formula  symmetry  case  functional  remark  result
a-In-Zn-O (cation ratio In:Zn = 2:1)  -  Zn atom (bonded to 5 O; 3.58 Å from the defect) at interstitial H (charge -1; as H on metal; nearest metals In at 1.9 Å, In at 1.9 Å, In at 2.5 Å, In at 3.1 Å and In at 3.4 Å)  r2SCAN  not checked against measurements; a learned potential made the glass; the structure isn't a minimum in HSE06; usually not the lowest form at this charge; includes a lasting rearrangement of the glass; without the cell's charged background, about 0.2 eV higher per unit of positive charge; with the core hole its sign may differ  initial-state Zn 1s core-level shift (CLS) from the mean Zn binding energy in the defect-free film 0.08 eV; initial-state ΔBE(Zn 1s) vs. the same atom without the defect -0.01 eV
cubic AlSc  Pm3̄m, No. 221  osmium diffusing by the vacancy mechanism, on the Al sublattice, in a pair with one Al vacancy  PBEsol on r²SCAN geometries  not checked against measurements  binding energy of the solute–vacancy pair (positive values mean binding) 0.16 eV
a-Ga-Zn-O (cation ratio Ga:Zn = 1:1)  -  Ga atom (neighbours O at 1.82, 1.87, 1.88, 2.08 and 2.28 Å; nearest metal Zn at 2.90 Å; 2.42 Å from the defect) at interstitial H (charge +1; as a hydroxyl; nearest metals Zn at 2.4 Å, Ga at 2.4 Å, Zn at 2.4 Å, Ga at 2.6 Å and Zn at 3.0 Å)  r²SCAN ΔSCF  not checked against measurements; a learned potential made the glass; without the cell's charged background, about 0.2 eV higher per unit of positive charge  Ga 2p binding energy relative to the average for gallium in the defect-free film 0.73 eV
adlayer of atomic Al on Al/Cu-terminated θ-CuAl2(101)  -  periodic surface cell of 1.41 square nanometres  r²SCAN+rVV10//rev-vdW-DF2  not checked against measurements  mean formation energy per adsorbate at 0.7 per nm², against Al(s) -0.05 eV; mean formation energy per adsorbate at 2.1 per nm², against Al(s) -0.11 eV; mean formation energy per adsorbate at 4.3 per nm², against Al(s) -0.14 eV; mean formation energy per adsorbate at 12.8 per nm², against Al(s) -0.07 eV; mean formation energy per adsorbate at 14.9 per nm², against Al(s) -0.03 eV